Calculated properties

r²SCAN+rVV10 run on C4H7N3O2 [P21/c] finished: average QTAIM charge of C = 0.89 e, average QTAIM charge of H = 0.43 e, average QTAIM charge of O = -1.27 e, average QTAIM charge of N = -1.34 e
r2SCAN meta-GGA run on Y3NiPt2Sn3 [P-62m] finished: average QTAIM charge of Y = 1.73 e, average QTAIM charge of Ni = -0.78 e, average QTAIM charge of Pt = -1.85 e, average QTAIM charge of Sn = -0.23 e
r2SCAN meta-GGA run on NaY2TaO6 [R3] finished: average QTAIM charge of Na = 0.87 e, average QTAIM charge of Y = 2.25 e, average QTAIM charge of Ta = 2.97 e, average QTAIM charge of O = -1.39 e
r2SCAN meta-GGA run on La3Ni2 [R-3c] finished: average QTAIM charge of La = 0.93 e, average QTAIM charge of Ni = -1.33 e
r²SCAN+rVV10 run on Rb5SbO4Cl2 [Amm2] finished: average QTAIM charge of Rb = 0.85 e, average QTAIM charge of Sb = 2.73 e, average QTAIM charge of O = -1.32 e, average QTAIM charge of Cl = -0.84 e
r2SCAN meta-GGA run on Au2InAl3 [P-4m2] finished: average QTAIM charge of Au = -2.88 e, average QTAIM charge of In = 0.50 e, average QTAIM charge of Al = 1.75 e
r2SCAN meta-GGA run on NiIr6Ga5 [Immm] finished: average QTAIM charge of Ni = 0.41 e, average QTAIM charge of Ir = -0.82 e, average QTAIM charge of Ga = 0.91 e
r2SCAN meta-GGA run on La12Ni5Bi [Immm] finished: average QTAIM charge of La = 0.79 e, average QTAIM charge of Ni = -1.54 e, average QTAIM charge of Bi = -1.76 e
r2SCAN meta-GGA run on Ta2MnAl3 [P63/mmc] finished: average QTAIM charge of Ta = 0.34 e, average QTAIM charge of Mn = -1.58 e
r2SCAN meta-GGA run on Mg3Ir2Ga [Fd-3m] finished: average QTAIM charge of Mg = 1.53 e, average QTAIM charge of Ir = -2.51 e, average QTAIM charge of Ga = 0.43 e
r2SCAN meta-GGA run on BaMg2Zn2Sn2 [R-3m] finished: average QTAIM charge of Ba = 1.22 e, average QTAIM charge of Mg = 1.52 e, average QTAIM charge of Zn = -0.64 e, average QTAIM charge of Sn = -1.49 e
r²SCAN+rVV10 run on C14H32I4P2Se2 [P-1] finished: average QTAIM charge of C = -0.26 e, average QTAIM charge of H = 0.04 e, average QTAIM charge of P = 1.93 e, average QTAIM charge of Se = -0.33 e, average QTAIM charge of I = -0.18 e
r²SCAN+rVV10 run on C12H12N4O8P2Zn2 [P21/c] finished: average QTAIM charge of Zn = 1.36 e, average QTAIM charge of C = 0.37 e, average QTAIM charge of P = 3.87 e, average QTAIM charge of O = -1.50 e, average QTAIM charge of N = -1.35 e, average QTAIM charge of H = 0.22 e
r2SCAN meta-GGA run on CrMn2AsN [I-42m] finished: average QTAIM charge of Cr = 1.04 e, average QTAIM charge of Mn = 0.98 e, average QTAIM charge of As = -1.27 e, average QTAIM charge of N = -1.73 e
r2SCAN meta-GGA run on La2MnScS6 [P21/c] finished: average QTAIM charge of La = 1.96 e, average QTAIM charge of Mn = 1.36 e, average QTAIM charge of Sc = 1.85 e, average QTAIM charge of S = -1.19 e
r2SCAN meta-GGA run on TaMnNi2 [P4/mmm] finished: average QTAIM charge of Ta = 1.06 e, average QTAIM charge of Mn = 0.15 e, average QTAIM charge of Ni = -0.60 e